Computed values

DFT-PBEsol predicts that Pd_4 cluster on the bare (0001) surface of θ-TaN with Ta as the outermost layer (lowest form found, unreacted with the surface) (remark: the same calculation in r2SCAN+rVV10 missed its lab check; a larger cell may hold a lower, longer shape) has a binding energy per atom relative to isolated adatoms (positive = bound) of 0.04 eV, a reaction energy for cluster(N) → cluster(N−1) + isolated adatom, all adsorbed of 0.07 eV, a formation energy per atom with respect to bulk metal of -1.02 eV, an E_b/n relative to isolated gas-phase atoms (positive = bound) of 5.46 eV and an energy required to break up into separate 2- and 2-atom clusters on the surface of 0.17 eV. PBE0-D3(BJ) gives the gas-phase reaction ZrPhCl3 → ZrCl3 + Ph (remark: not checked against measurements) a bond-breaking enthalpy at 298 K of 325.9 kJ/mol and a molar reaction entropy Δ_rS_m at 298 K and 1 bar of 165 J/(mol K). rev-vdW-DF2//r2SCAN+rVV10 gives the etch step (*O)3HfF + HF(g) + H2O(g) → (*O)2HfF2···*OH + H2O(g) (HF adding across the Hf-O back bond, with H2O as the proton's relay; Hf in place of the reacting Si atom) on α-cristobalite SiO2(101) with 4.9 single silanols per nm² (1.63 nm² cell) (remark: not checked against measurements) an overall reaction energy (isolated reactants to isolated products) of -0.88 eV, an overall reaction energy at the best site identified (reactants and products both separated) of -1.25 eV and a reaction energy before product desorption (relative to isolated reactants) of -1.70 eV. transition-state theory with Eckart tunneling on ωB97M-V//ωB97X-D3(BJ) gives the gas-phase abstraction Pt(MeCp)(CH3)3 + H → Pt(cyclo[C(CH2)CHCHCHCH])(CH3)3 + H2 (remark: not checked against measurements) a log10 k at 100 °C (high-pressure limit, k in cm³ molecule⁻¹ s⁻¹) of -14.6, a log10 k at 200 °C (high-pressure limit, k in cm³ molecule⁻¹ s⁻¹) of -13.8, a log10 k at 300 °C (high-pressure limit, k in cm³ molecule⁻¹ s⁻¹) of -13.3 and a log10 k at 400 °C (high-pressure limit, k in cm³ molecule⁻¹ s⁻¹) of -12.9.